Calculated properties

formula; symmetry; system; functional; result; experiment
MgCdSeS; P3m1; -; DFT (r2SCAN); "crystallographic density Dx 4.00 g cm⁻³; formation energy with respect to competing phases 52 meV/atom; atomization energy per atom 3.23 eV atom⁻¹"; -
RhSbAs; P21/c; -; DFT (r2SCAN); "crystallographic density Dx 8.41 g cm⁻³; formation energy with respect to competing phases -24 meV/atom; atomization energy per atom 4.18 eV atom⁻¹"; density 8.55 g/cm³ (arsenopyrite, 298 K)
Lu2ReIr3; P63/mmc; -; DFT (r2SCAN); "crystallographic density Dx 17.70 g cm⁻³; formation energy with respect to competing phases 19 meV/atom; atomization energy per atom 7.04 eV atom⁻¹; DOS(EF) 0.90 per eV per atom"; -
MgTeO3; Pnma; -; r2SCAN+U; "crystallographic density Dx 5.47 g cm⁻³; formation energy with respect to competing phases 62 meV/atom"; -
gahnite (ZnAl2O4); -; -; r2SCAN+rVV10; "crystallographic density Dx 4.65 g cm⁻³; atomization energy per atom 5.89 eV atom⁻¹"; density 4.58 g/cm³ (293 K)
1T'-TaTe2; -; -; r2SCAN+rVV10; "crystallographic density Dx 9.04 g cm⁻³; formation energy with respect to competing phases -41 meV/atom; atomization energy per atom 4.88 eV atom⁻¹; DOS(EF) 0.34 per eV per atom"; density 9.4 g/cm³ (monoclinic, 298 K)
La2RhAl4Ge2; I4/mmm; NSP calculation; DFT (r2SCAN); "crystallographic density Dx 5.60 g cm⁻³; atomization energy per atom 4.76 eV atom⁻¹; DOS(EF) 0.40 per eV per atom"; -
AgZnGaSe3; Cm; -; DFT (r2SCAN); "crystallographic density Dx 5.49 g cm⁻³; formation energy with respect to competing phases 21 meV/atom; atomization energy per atom 3.08 eV atom⁻¹"; -
Sr16CrGe15O48; Fm-3m; -; r2SCANh; "crystallographic density Dx 6.31 g cm⁻³; formation energy with respect to competing phases 79 meV/atom"; -
Mg3Pt4Al; P4/mmm; -; DFT (r2SCAN); "crystallographic density Dx 12.01 g cm⁻³; formation energy with respect to competing phases 9 meV/atom; atomization energy per atom 4.90 eV atom⁻¹; DOS(EF) 0.27 per eV per atom"; -
TlSnTe2; P-3m1; -; r2SCAN+rVV10; "crystallographic density Dx 7.35 g cm⁻³; formation energy with respect to competing phases 17 meV/atom; atomization energy per atom 3.00 eV atom⁻¹; DOS(EF) 0.40 per eV per atom"; -
Ba3Ca4Sn4; Immm; -; r2SCAN+rVV10; "crystallographic density Dx 4.38 g cm⁻³; formation energy with respect to competing phases 10 meV/atom; atomization energy per atom 3.49 eV atom⁻¹"; -
CdC4N2H14Br4; P21/c; -; r2SCAN+D4; "crystallographic density Dx 2.91 g cm⁻³; formation energy with respect to competing phases 47 meV/atom"; -
Tb2Rh3Ge; R-3m; -; DFT (r2SCAN); "crystallographic density Dx 10.99 g cm⁻³; formation energy with respect to competing phases -26 meV/atom; DOS(EF) 0.51 per eV per atom"; -
D019 LaAl3; -; -; DFT (r2SCAN); "crystallographic density Dx 4.08 g cm⁻³; formation energy with respect to competing phases -29 meV/atom; atomization energy per atom 4.16 eV atom⁻¹; DOS(EF) 0.34 per eV per atom"; density 4.12 g/cm³ (X-ray density)
Sm2Rh3Ge; R-3m; -; DFT (r2SCAN); "crystallographic density Dx 10.44 g cm⁻³; formation energy with respect to competing phases -14 meV/atom; DOS(EF) 0.52 per eV per atom"; -